* Al(CH3CH(CH2)CH3)2Cp adsorbed on Al-terminated D023-ZrAl3(110): rev-vdW-DF2 (remark: some starts fell apart, so it may be short-lived) shortest bond from adsorbate Al to surface Al 2.88 Å, shortest interfacial Al–Zr bond, adsorbate Al to surface Zr 3.10 Å, shortest interfacial C–Al bond, adsorbate C to surface Al 2.33 Å, maximum Al-C bond length within the adsorbate 2.51 Å, length of the longest C-C bond within the adsorbed species 1.55 Å
* amorphous oxide with a metal composition of In:Ga:Zn = 2:1:2, hydroxyl's O at interstitial H (charge -1; with two electrons trapped on metals): LAK on r2SCAN geometries (remark: such values missed their lab check; a learned potential made the glass; most sites may ionize in a larger cell; some sites aren't minima in HSE06; most sites include a lasting rearrangement of the glass; most sites are probably less stable than at charge +1) average magnitude of C_Q = e²qQ/h for ¹⁷O over the 7 sites with a bonding environment of 2 In and 1 Zn 5.23 MHz, average magnitude of C_Q = e²qQ/h for ¹⁷O over the 6 sites with a bonding environment of 1 In and 2 Zn 6.15 MHz
* rhodium silicide in Pnma, He_i migration, helium substitutes for and ejects a lattice silicon atom during migration, bottleneck saddle for 3D percolation, 4 Rh and 3 Si around He, host Si pushed off the lattice sites: r2SCAN He Bader charge -0.10 e, helium atomic volume V from Bader partitioning 4.1 Å³
* the gas-phase ligand exchange Co(acac)2 + BCl3 → Co(acac)Cl + BCl2OC(CH3)(CHC(CH3)(O)), acac: acetylacetonate: transition-state theory with Eckart tunneling on ωB97M-V//ωB97X-D3(BJ) (remark: not checked against measurements; overstated, as the saddle lies below the reactants) log₁₀ reaction probability per collision (100 °C, high-pressure limit) -1.3, log₁₀ reaction probability per collision (200 °C, high-pressure limit) -2.2, log₁₀ reaction probability per collision (300 °C, high-pressure limit) -2.8, log₁₀ reaction probability per collision (400 °C, high-pressure limit) -3.1
* the reaction Al(CH3)3* → Al(CH3)2* + CH3* on Ru(10-15) precovered with 5.9 Al per nm², 1.35 nm² cell: rev-vdW-DF2 (remark: this method missed its lab check on clean surfaces' barriers; no saddle, as the path falls straight to the products; further bonds break past the saddle) peak energy of the proposed reaction pathway with respect to the gaseous reactant -1.79 eV
* diniobium nitride in P-31m, germanium substitutional on niobium (GeNb): PBEsol on r2SCAN geometries (remark: not checked against measurements) Ge impurity formation energy, referenced to bulk Ge and bulk Nb 2.86 eV
* As_Ga near the Al2O3/cation-terminated In0.5Ga0.5As(001) interface, 0.6 Å into the In0.5Ga0.5As from interface 1, the upper cation-terminated (001) face of In0.5Ga0.5As against Al2O3, at a site bonded to 2 As + 2 O, Fermi level at the VBM of In0.5Ga0.5As, against grey As and α-Ga: HISS (remark: one site in one model; not converged with the cell's size; a hybrid's energy for a metal is a doubtful reference; not checked against measurements) E_f (q = +1) 1.58 eV, E_f (q = 0) 2.03 eV
* wurtzite AlN in P63mc, P on N's site, charge +4: r2SCAN (remark: metastable, as the same atoms form a lower defect) QTAIM charge of a single N atom 3.0 Å away from the defect centre -2.37 e, mean Bader charge per atom for 2 N atoms lying 3.1 Å from the defect center -2.38 e, QTAIM charge of a single Al atom 3.2 Å away from the defect centre 2.40 e, QTAIM charge of a single N atom 3.3 Å away from the defect centre -2.37 e, QTAIM charge of a single Al atom 3.3 Å away from the defect centre 2.40 e, QTAIM charge of a single N atom 3.4 Å away from the defect centre -2.39 e
* RuCp2 adsorbed on bare diamond(100), with symmetric dimers (2×1), coverage 0.99 per nm², reacted: split into RuC10H8 (on C) and 2 × H (on C), 2 C-H bonds opened: HSE06-D3//r2SCAN+rVV10 (remark: the same calculation in r2SCAN+rVV10 missed its lab check; other products may be lower) adsorption energy with surface reaction, referenced to the gas-phase molecule (exothermic negative) -7.03 eV
* free-standing (100) slab of polar orthorhombic (Pca21) Hf0.5Zr0.5O2 with 6 cation layers, polar axis c, Hf and Zr in alternate planes, 1×2 cell, bare, doped with 1 La for Hf and 1 F for O per 51 Å² cell, dopants in the outermost cation layer at the face with the lower vacuum level before doping: one-shot HSE06 on r2SCAN+rVV10 orbitals and geometries (remark: not checked against measurements; the doped film is only metastable) La substitution energy, hexagonal La2O3 and HF consumed and monoclinic HfO2 and H2O produced -2.426 eV per La
* amorphous oxide with a metal composition of In:Ga:Zn = 1:1:4, O atom (bonded to 1 In, 1 Ga and 1 Zn at 1.83 to 2.09 Å), pristine structure from quench run 6: r2SCAN (remark: such values missed their lab check; a learned potential made the glass) C_Q (e²qQ/h) of ¹⁷O 5.44 MHz, η (EFG) 0.43
* In vacancy near the interface of pseudomorphic In0.5Ga0.5As on InP(001), 5.1 Å into the In0.5Ga0.5As from interface 1, site bonded to 4 As: TASK (remark: one site in one model; the same calculation in HSE06 missed its lab check) defect transition level (-2/-3) above EV of In0.5Ga0.5As 0.56 eV
* amorphous In3GaZn2O8 with an amorphous Al2O3 overlayer, Al atom (bonded to 5 O at 1.75 to 1.91 Å; 2.3 Å from the defect's centre; 5.3 Å into the amorphous Al2O3 from the interface) at interstitial H (charge +1; 3.6 Å into the amorphous Al2O3 from the interface) in a stack: PBEsol ΔSCF on HSE06 geometries (remark: atoms' shifts narrowly missed their lab check; one small model of the interface; includes a wider rearrangement of the stack; the frozen core made Al's shifts 12% off in test molecules) Al 2p BE shift (reference: mean peak position inside the amorphous Al2O3, defect absent) 0.09 eV, ΔE_init(Al 2p) relative to the mean binding energy inside defect-free a-Al2O3 0.02 eV, final-state shift ΔEFS(Al 2p) vs. the mean line inside a-Al2O3 without the defect 0.07 eV
* rhombohedral bismuth selenide, erbium substitutional on bismuth (ErBi): r2SCAN+rVV10 with HSE06 band edges (remark: this method missed its lab check) sole stable charge state 0.00 e
* adsorbed MoOF4 on Mo(110) with preadsorbed O at 10.7 atoms/nm², 1.12 nm² surface supercell: optB88-vdW//rev-vdW-DF2 (remark: the same calculation in rev-vdW-DF2 missed its lab check on clean surfaces; the layer rearranges into a higher form than its reference, and a lower one may exist; an adsorbed state may be short-lived; the layer has a lower arrangement that the search missed) energy of adsorption (negative = exothermic) -1.65 eV
* decomposition of surface-bound CH3CH(CH3)OH to surface-bound CH3CH(CH2)OH and H on Rh(111) with 9.9 coadsorbed F atoms per nm², 1.01 nm² surface supercell: harmonic transition-state theory on rev-vdW-DF2 (remark: this method missed its lab check on clean surfaces' barriers; any barrier to entering the layer is left out; may be too fast, as any rise to the separated fragments isn't counted) log10 of the reactive sticking coefficient at 300 °C, neglecting site blocking by the layer 0.0
* tantalum hemicarbide in P-3m1, rhenium diffusion via vacancies, substitutional on the Ta site, paired with V_Ta: optB86b-vdW on r2SCAN geometries (remark: not checked against measurements; a structure wasn't relaxed in its final electronic state) solute–vacancy binding enthalpy at 0 K (positive when the pair is bound) 0.24 eV
* ZrO2(001) (monoclinic, clean surface), C atom (in C2H5O; bonded to 2 H, O and C) of reacted EtOH (split into C2H5O (on Zr) and H (on O)), areal coverage of 0.93 per square nanometer: r2SCAN ΔSCF on r2SCAN+rVV10 geometries (remark: not checked against measurements; the surface is metastable, as it has a lower form; other products may be lower) ΔBE C 1s vs. C bonded to 2 H, O and C in EtOH(g) -0.70 eV, initial-state part of the C 1s shift (relative to C bonded to 2 H, O and C in gaseous EtOH) 0.77 eV, final-state (screening) part of the C 1s shift (relative to C bonded to 2 H, O and C in gaseous EtOH) -1.47 eV
* amorphous oxide with a metal composition of In:Ga:Zn = 1:3:6, O atom (bonded to 1 In, 1 Ga and 1 Zn at 1.82 to 2.08 Å), pristine structure from quench run 7: HSE06 on r2SCAN geometries (remark: such values missed their lab check; a learned potential made the glass) C_Q (e²qQ/h) of ¹⁷O 5.22 MHz
* an extra Ag atom in amorphous Ni60Nb40, relaxed from the largest voids, mean over sites: r2SCAN (remark: a learned potential made the glass) net Bader charge on Ag in the relaxed resting position -0.57 e, Bader volume of Ag at rest 16.6 Å³, atomic magnetic moment of Ag at a local energy minimum 0 μ_B, nearest-neighbor distance of Ag in the relaxed structure 2.52 Å
* the gas-phase abstraction Sb(N(CH3)2)3 + O → Sb(CH3NCH2)(N(CH3)2)2 + OH: r2SCAN-D4//ωB97X-D3(BJ) (remark: the same calculation in ωB97M-V missed its lab check on activation energies; the saddle lies below the separated products) enthalpy barrier at 298 K with respect to the free reactants on the triplet potential energy surface -189.2 kJ mol⁻¹
* MgZn3Se4 in P-43m, Au on Zn's site, an ordered alloy: DD-RSH-CAM (remark: a lower state may be missing; this method missed its lab check on levels) E_ZPL (electron capture, initial charge 0) 2.23 eV, relaxation energy for electron capture in charge state 0 0.27 eV, avg. phonon energy (e⁻ capture at q = 0) 24 meV, lower bound on the HR factor for electron capture at charge 0 11.1, classical energy barrier to non-radiative electron capture by the defect in charge state 0 3.58 eV, PL peak position for radiative electron capture by the 0 charge state 1.96 eV
* amorphous oxide of Ga and Zn in the atomic ratio 5:1, O atom (bonded to 2 Ga; 3.63 Å from the defect) at an O vacancy (charge 0; the missing O was bonded to 3 Ga; nearest metals Ga at 1.5 Å, Ga at 1.6 Å, Ga at 2.1 Å, Ga at 3.6 Å and Ga at 3.7 Å): r2SCAN (remark: not checked against measurements; a learned potential made the glass; with the core hole its sign may differ) initial-state contribution to the O 1s binding energy shift from the average over O atoms in the defect-free film -1.53 eV, initial-state O 1s core-level binding energy shift relative to the same atom in the defect-free structure -0.03 eV
* gas-phase proton-transfer reaction Si(CH3)4 + HBr → SiBr(CH3)3 + CH4: r2SCAN-D4//ωB97X-D3(BJ) 298 K reaction enthalpy -112.9 kJ mol⁻¹
* wurtzite AlN(0001) capacitor with short-circuited Pt(111) electrodes, 8 cation planes thick, fcc Pt strained to fit the film, abrupt single-domain model, with 1 N removed and 1 O added for each outermost cation at its top interface, polarized away from the top interface: r2SCAN+rVV10 (remark: not checked against measurements; an electrode reconstructed) normalized out-of-plane polarization P/P_bulk in the middle of the film 101 %
* O vacancy in the near-interface region of amorphous HfO2 on a single WS2 layer, a-HfO2 side, 4.3 Å from interface 2, site with 4 Hf nearest neighbors: HSE06+D3(BJ) (remark: one site in one model; one charge is only metastable; includes a wider rearrangement of the stack; not converged with the cell's size; a lower structure may be missing; this method missed its lab check) trap energy ET − EV for the +2/0 transition, with respect to the a-HfO2 valence band 4.11 eV, CTL (+2/0) depth below the a-HfO2 CBM 1.45 eV
* AlH3* + CuCl* → AlH3Cl* + Cu* on Al/Cu-terminated η2-CuAl(001) (b < c < a setting): rev-vdW-DF2 (remark: this method missed its lab check; a lower path, on which other bonds change too, may exist) activation barrier with respect to the separately adsorbed reactants 0.77 eV
* amorphous oxide of In and Zn in the atomic ratio 5:1, O atom (bonded to 4 In at 2.12 to 2.38 Å) (the higher in coupling of 2 such), pristine structure from quench run 7: HSE06 on r2SCAN geometries (remark: such values missed their lab check; a learned potential made the glass) C_Q (e²qQ/h) of ¹⁷O -1.35 MHz
* Si-Si bond oxidation of SiH3-SiH3 (silicon cluster model) by HO2⁻ in aqueous solution, pathway other than the lowest located, oxidation via two or more elementary steps, 4 additional waters treated explicitly, 1 molar etchant: ωB97M-V/C-PCM//B3LYP-D4 (remark: this method missed its lab check) activation free energy at 25 °C (largest rise from the reactants or any earlier minimum) 51.2 kJ mol⁻¹
* bare Ni(111), ordered monolayer of the carboxylic acid C12H25NO2 (R-COOH → RCOO* + ½ H2, R = 11-aminoundecyl): BEEF-vdW on rev-vdW-DF2 geometries (remark: not checked against measurements; a small difference, which magnifies errors) energy change per molecule added on taking the packing density from 3.85 to 4.81 per nm² (negative if energy is released) -1.4 eV, energy change per molecule added on taking the packing density from 4.81 to 5.50 per nm² (negative if energy is released) 0.0 eV
* V at the Cu Σ3 (111)[1-10] symmetric tilt GB (fcc), one solute per 0.66 nm² of boundary area: r2SCAN (remark: not checked against measurements) FS segregation energy with the solute in its most stable site on either fracture surface, substitutional site in bulk Cu as zero (negative = bound) 0.00 eV
* O vacancy in the interfacial region between Al2O3 and the Ga-terminated GaSb(001) substrate, 0.2 Å into the amorphous Al2O3 from interface 1, the upper cation-terminated (001) face of GaSb against Al2O3, total charge +1, reaction: H in the O vacancy → the vacancy + H on a nearby anion: HSE06 (remark: one path at one site in one model; not checked against measurements) forward energy barrier 1.84 eV